First-principles data

Formula & Symmetry & Case & Functional & Calculated bandgap energy [eV] \\
\hline
Ba2RuNbO6 & P4/mmm & under biaxial strain of +3% in the (110) plane & HSE06 & 0.00 \\